[HSE06] β-Si3N4 in P63/m, Bi on Si's site, charge -2, spin 1/2, about Cs symmetry, nucleus: Si with 4 N at 1.67 to 1.77 Å, 2.92 Å from the atom with the most spin, mean of 2 alike (remark: the isotropic part lacks core polarization): ²⁹Si Fermi contact term = -10.8 MHz, anisotropic part b of the silicon-29 hyperfine interaction (where A∥ = a + 2b) = -0.74 MHz
[HSE06] 4H-SiC, boron atom occupying a carbon lattice site complexed with a vanadium atom occupying a silicon lattice site, 4H polytype, charge -1, spin 1/2, on the quasi-cubic site of C and the quasi-cubic site of Si, about Cs symmetry, nucleus: Si with 4 C at 1.85 to 1.89 Å, 3.1 Å from the atom with the most spin, mean of 2 alike (remark: a mean over unlike nuclei or directions; sensitive to the k-mesh; the isotropic part lacks core polarization): ²⁹Si Fermi contact term = -26.9 MHz, anisotropic part b of the silicon-29 hyperfine interaction (where A∥ = a + 2b) = -1.61 MHz
[DD-PBE0 on HSE06 geometries] diamond cubic Si in No. 227, C_Si–In_Si, charge 0, spin 1/2, about Cs symmetry, nucleus: Si with 4 Si at 2.34 to 2.36 Å, 3.77 Å from the atom with the most spin, mean of 2 alike (remark: the cell is far too small for this state; the isotropic part lacks core polarization): ²⁹Si Fermi contact term = -1.98 MHz, anisotropic part b of the silicon-29 hyperfine interaction (where A∥ = a + 2b) = -2.12 MHz